We ran DFT-PBE on hexagonal potassium bismuthide (P6_3/mmc) (remark: without LO-TO splitting) and found that its top zone-centre optical mode is 123 1/cm. We ran GLLB-SC on zinc-blende AlP (F-43m) (-1.6% biaxial strain in the (111) plane) and found that its effective mass of electrons is 0.33 m_e.